With r2SCAN, we obtain for a Ga atom (neighbours O at 1.80, 1.84, 1.88 and 1.88 Å; nearest metal Zn at 2.83 Å; 2.07 Å from the defect) at an O vacancy (charge +2; the missing O was bonded to 3 In and 1 Ga; nearest metals Ga at 2.1 Å, In at 2.5 Å, In at 2.5 Å, In at 2.7 Å and In at 3.3 Å) in amorphous In-Ga-Zn oxide (In:Ga:Zn = 3:1:1) (remark: such values missed their lab check; a learned potential made the glass) a C_Q(⁷¹Ga) of 32.7 MHz and an electric field gradient asymmetry parameter of 0.29. With PBEsol, we obtain for the Σ31 (651)[-111] symmetric tilt grain boundary in bcc Nb (remark: not checked against measurements; may depend on the cell's size) a work of separation, W_sep of 4.02 J m-2. With harmonic transition-state theory on rev-vdW-DF2, we obtain for the NH3 + Cl → NH2 + HCl reaction with all species adsorbed on Al/Sc-terminated Al3Sc(111) (remark: this method missed its lab check on barriers) a log10 k_fwd (s⁻¹ per site, unit coverages) at 200 °C of -2.9, a log10 k_fwd (s⁻¹ per site, unit coverages) at 300 °C of -0.4, a log10 k_fwd (s⁻¹ per site, unit coverages) at 400 °C of 1.4 and a log10 of the reverse reaction rate per site in s⁻¹ at unit coverages and 300 °C of 10.1. With RPBE on r2SCAN+rVV10 geometries, we obtain for one Cu atom on free-standing pristine monolayer 1T-HfSe2 (remark: the same calculation in r2SCAN+rVV10 missed its lab check) an E_sheet + E_free atom − E_sheet+atom at the most stable site of 1.99 eV. Calculations on Ti(NH3)Cl* → Ti(NH2)Cl* + H* on N/Ti-terminated TiN(100) with harmonic transition-state theory on r2SCAN+rVV10//rev-vdW-DF2 (remark: the same calculation in rev-vdW-DF2 missed its lab check on barriers) yield a log10(kf/s⁻¹) at 200 °C of 8.1, a log10(kf/s⁻¹) at 300 °C of 8.7, a log10(kf/s⁻¹) at 400 °C of 9.2 and a log10 of the reverse reaction rate per site in s⁻¹ at unit coverages and 300 °C of -0.7. Calculations on Al on Hf's site next to interstitial H in monoclinic HfO2 in P21/c (net spin 1 μB at charge -1 and 0 μB at charge -2, in a metastable form at charge -1) with HISS + one-dimensional multiphonon theory with HSE06 coupling (remark: one charge is never the lowest (negative U); it has rearranged away from the named sites; one vibration describes it poorly; depends on where the coupling is taken; such values missed their lab check badly, and real capture can be far faster) yield an electron trapping cross-section at 300 K, direct multiphonon mechanism, trap charge -1 before capture of 1.9e-21 cm². Calculations on the band of the wag of CH2 bonded to C and N (mixed with the umbrella of CH3 bonded to C; 3 modes per cell) at the reacting site after the step O-H* + Hf(NEtMe)4 → O-Hf(NEtMe)3* + HNEtMe on Si(100)-(2×1), with one OH and one H on each dimer, and every OH on the same side of the row (1.2 nm² cell) with r2SCAN+rVV10 (remark: the product may have lower forms) yield an intensity-weighted mean harmonic frequency of 1370 1/cm and a harmonic wavenumber with deuterium substituted for hydrogen of 1046 1/cm. Calculations on the reaction H2(g) + Cl* → H* + HCl(g) (exchange with a surface group; the molecule's H atom bonds to the surface group's Cl atom, and the rest of the molecule stays on the surface) at a surface Al atom on H-terminated AlN(0001) apart from the reaction site (H on three top atoms in four, a neighbouring Al bears H, 1.00 nm² cell) with r2SCAN+rVV10 yield a ZPE correction to the reaction energy, separated reactants → separated products of 0.06 eV. With HSE06, we obtain for a Si atom (bonded to 1 N at 1.78 Å and 2 C at 1.91 to 1.94 Å; 0.0 Å from the defect's centre; 0.7 Å into the 4H-SiC from the interface) at a Si dangling bond (backed by two C and one N) (charge 0; spin moment 1 μB; 0.7 Å into the 4H-SiC from the interface) in a stack of nitrided SiO2 on 4H-SiC(11-20) (remark: one small model of the interface) a net charge on Si from ground-state IAO population analysis of 0.86 e. With LDA, we obtain for Ca-doped polar orthorhombic (Pca2_1) ZrO2 with Ca on 3.12% of cation sites, compensating vacancies on 1.56% and uncompensated vacancies on 1.56% of the O sites (stress-free, one quasi-random Zr31CaO62 cell, uniform polarization reversal with the polar and spacer layers swapping roles) (remark: the same calculation in r2SCAN+rVV10 missed its lab check; real films switch at far lower fields) an Ec (intrinsic, max. path slope, forward) of 8.2 MV/cm and an ideal coercive field from the steepest point of the switching energy profile, backward of 6.4 MV/cm. Calculations on the reaction O-H* + Mo(PhEt)2 → O-Mo(PhEt)(PhEt·H)* (Mo(PhEt)2 = bis(ethylbenzene)molybdenum) at a full inhibitor layer of aniline (bound by aniline + OH* → C6H6N* + H2O; 4.5 per nm²) on OH-terminated amorphous Al2O3 (7.2 OH nm⁻²) (1.11 nm² cell, gas at 10 Pa) with transition-state theory on HSE06-D3(BJ)//r2SCAN+rVV10 (remark: not checked against measurements; a structure isn't fully relaxed; a surface atom is drawn up, over an unknown barrier; crowded by its periodic images; from a constrained structure, not a true saddle; one patch of a glass that a learned potential made; the final products' energy is unknown; the slab has a lower form; with estimated vibrations) yield a common logarithm of the net per-site reaction rate in s⁻¹ at 150 °C, competition from other reactions ignored of -109.8, a common logarithm of the net per-site reaction rate in s⁻¹ at 250 °C, competition from other reactions ignored of -89.3 and a common logarithm of the net per-site reaction rate in s⁻¹ at 350 °C, competition from other reactions ignored of -75.3. With ωB97M-V//ωB97X-D3(BJ), we obtain for gas-phase negative ion formation via e⁻ + WI2 → WI + I⁻ (remark: not checked against measurements) a thermodynamic threshold energy at 0 K of 0.19 eV.